First-principles data

Formula & System & Functional & Remark & Result \\
\hline
the gas-phase reaction CoCp(chd) + H2 → CoH(chd) + CpH & chd: 1,3-cyclohexadiene & PBE0-D3(BJ) & not checked against measurements; the products need a change of spin; oxidative addition wasn't searched & activation enthalpy at 298 K (one step, from separated reactants) 192.1 kJ/mol; activation entropy at 298 K and 1 bar (one step, from separated reactants) -117 J/(mol K) \\
the gas-phase protolysis MoH2Cp2 + HCl → MoHCp2Cl + H2 & - & r2SCAN-D4//ωB97X-D3(BJ) & the same calculation in ωB97M-V missed its lab check on activation energies & activation enthalpy at 298 K (from separated reactants, singlet path) 95.0 kJ/mol \\
the gas-phase ligand exchange SiF4 + SiH3N(CH3)2 → SiF3N(CH3)2 + SiH3F & - & ωB97M-V//ωB97X-D3(BJ) & not checked against measurements & activation enthalpy at 298 K (from separated reactants, singlet path) 30.8 kJ/mol \\
gas-phase reaction SnCl3(OtBu) → SnCl3(OH) + Me2C=CH2 & - & CCSD(T)//PBE0-D3(BJ) & not checked against measurements & activation enthalpy at 298 K (one step) 218.8 kJ/mol \\
gas-phase reaction Al(CH2CHCH2)(CH3)2 → Al(CH2CHCH)(CH3) + CH4 & - & r2SCAN-D4//PBE0-D3(BJ) & the same calculation in ωB97M-V missed its lab check on main-group barriers & activation enthalpy at 298 K (one step) 193.7 kJ/mol \\
abstraction Hf(CH$_3$O)$_4$(g) + H(g) → Hf(CH$_3$O)$_3$(HCHO)(g) + H$_2$(g) & - & ωB97M-V//ωB97X-D3(BJ) & this method missed its lab check on activation energies & activation enthalpy at 298 K (from separated reactants, doublet path) 20.3 kJ/mol \\
gas-phase reaction Mo(N(CH3)2)4 → MoH(N(CH3)2)3 + CH3NCH2 & - & optB88-vdW//PBE0-D3(BJ) & the same calculation in ωB97M-V missed its lab check on main-group barriers; the saddle lies below the separated products; the products need a change of spin & activation enthalpy at 298 K (one step) 87.6 kJ/mol \\
the gas-phase silylation Al(CH3)2Cl + SiHCl3 → Al(SiCl3)(CH3)2 + HCl & - & PBE0-D3(BJ)//ωB97X-D3(BJ) & not checked against measurements; the saddle lies below the separated products & activation enthalpy at 298 K (from separated reactants, singlet path) 130.1 kJ/mol \\
gas-phase silylation reaction Al(CH$_3$)$_3$ + SiH$_2$Cl$_2$ → Al(SiHCl$_2$)(CH$_3$)$_2$ + CH$_4$ & - & PW6B95-D3(BJ)//ωB97X-D3(BJ) & not checked against measurements & activation enthalpy at 298 K (from separated reactants, singlet path) 113.2 kJ/mol \\
gas-phase reaction Al(EtCp)(CH3)2 → Al(cyclo[C(CH2CH2)CHCHCHCH])(CH3) + CH4 & - & rev-vdW-DF2//PBE0-D3(BJ) & the same calculation in ωB97M-V missed its lab check on main-group barriers & activation enthalpy at 298 K (one step) 179.5 kJ/mol \\
gas-phase reaction Al(Me-amd)Cl2 → Al(CH3)Cl2 + CH3NCNCH3 & Me-amd: N,N'-dimethylacetamidinate & PBE0-D3(BJ) & the same calculation in ωB97M-V missed its lab check on main-group barriers; the saddle lies below the separated products; a bond opens before this saddle, over an unknown barrier & activation enthalpy at 298 K (one step) 249.2 kJ/mol; activation entropy at 298 K and 1 bar (one step) 4 J/(mol K) \\
gas-phase protolysis Rh(acac)(cod) + HI → Rh(cod)I + Hacac & Hacac: acetylacetone (enol), acac: acetylacetonate, cod: 1,5-cyclooctadiene & PBE0-D3(BJ)//ωB97X-D3(BJ) & the same calculation in ωB97M-V missed its lab check on activation energies; the saddle lies below the separated products & activation enthalpy at 298 K (from separated reactants, singlet path) -2.4 kJ/mol \\
gas-phase ligand exchange between NbF$_5$ and Si$_2$H$_6$ to form NbHF$_4$ and SiH$_3$SiH$_2$F & - & CCSD(T)//ωB97X-D3(BJ) & not checked against measurements; its basis overbinds saddles with such heavy atoms, so the barrier is probably too low & activation enthalpy at 298 K (from separated reactants, singlet path) 70.5 kJ/mol \\
gas-phase reaction Al(CH3)3 + Si(OCH3)(OSiH3)3 → Al(OSi(OSiH3)3)(CH3)2 + C2H6 & second reactant: a molecular model of a methoxy group; surface modeled: silica & PW6B95-D3(BJ)//ωB97X-D3(BJ) & not checked against measurements & activation enthalpy at 298 K (from separated reactants, singlet path) 149.4 kJ/mol \\
gas-phase reaction Ru(chd)(CO)2 + Si(OH)(OSiH3)3 → RuH(OSi(OSiH3)3)(chd)(CO)2 & second reactant: a molecular model of a lone silanol; surface modeled: silica; chd: 1,3-cyclohexadiene & PW6B95-D3(BJ)//ωB97X-D3(BJ) & not checked against measurements; part of the path wasn't followed, so the barrier may be higher & activation enthalpy at 298 K (from separated reactants, singlet path) 65.4 kJ/mol \\
gas-phase reaction WO2Br2 + SiH4 → WO2HBr + SiH3Br & - & ωB97M(2)//PBE0-D3(BJ) & not checked against measurements & activation enthalpy at 298 K (one step, from separated reactants) 108.4 kJ/mol \\
gas-phase reaction Si(CH3)3(OCH(CH2N(CH3)2)(CH3)) → CH3CHCHN(CH3)CH3 + Si(CH3)3(OH) & - & rev-vdW-DF2//PBE0-D3(BJ) & the same calculation in ωB97M-V missed its lab check on main-group barriers & activation enthalpy at 298 K (one step) 221.5 kJ/mol \\
abstraction Ga(C$_2$H$_5$)$_3$(g) + H(g) → Ga(CH$_3$CH)(C$_2$H$_5$)$_2$(g) + H$_2$(g) & - & PBE0-D3(BJ)//ωB97X-D3(BJ) & the same calculation in ωB97M-V missed its lab check on activation energies & activation enthalpy at 298 K (from separated reactants, doublet path) 5.8 kJ/mol \\
gas-phase reaction between SiH$_2$Cl$_2$ and SiF$_2$ yielding the insertion product SiH$_2$ClSiClF$_2$ & - & PBE0-D3(BJ)//ωB97X-D3(BJ) & the same calculation in ωB97M-V missed its lab check on activation energies & activation enthalpy at 298 K (from separated reactants, singlet path) 34.1 kJ/mol \\
gas-phase reaction of RhH(CO)$_3$ with NH$_3$ giving the oxidative-addition product RhH$_2$(NH$_2$)(CO)$_3$ & - & PW6B95-D3(BJ)//ωB97X-D3(BJ) & the same calculation in ωB97M-V missed its lab check on activation energies & activation enthalpy at 298 K (from separated reactants, singlet path) 161.4 kJ/mol \\
the gas-phase reaction Hf(NiPr2)(OMe)3 → Hf(NHiPr)(OMe)3 + propene & - & r2SCAN-D4//PBE0-D3(BJ) & not checked against measurements & activation enthalpy at 298 K (one step) 271.2 kJ/mol \\
gas-phase reaction Al(CH3CH(CH2)CH3)2I → Al(CH3CH(CH2)CH3)(CH3)I + CH3CHCH2 & - & r2SCAN+rVV10//PBE0-D3(BJ) & the same calculation in ωB97M-V missed its lab check on main-group barriers & activation enthalpy at 298 K (one step) 125.8 kJ/mol \\
gas-phase reaction InCl2(NiPr2) → InCl2(NHiPr) + propene & - & ωB97M-V//PBE0-D3(BJ) & not checked against measurements & activation enthalpy at 298 K (one step) 274.5 kJ/mol; Gibbs energy of activation at 298 K and 1 bar (one step) 275 kJ/mol; Gibbs energy of activation at 500 K and 1 bar (one step) 275 kJ/mol; Gibbs energy of activation at 700 K and 1 bar (one step) 275 kJ/mol \\
the gas-phase reaction WOF4 + NH3 → WOF3(NH2) + HF & - & CCSD(T)//PBE0-D3(BJ) & not checked against measurements; the barrier from the reactants' complex may be much higher & activation enthalpy at 298 K (one step, from separated reactants) 71.1 kJ/mol \\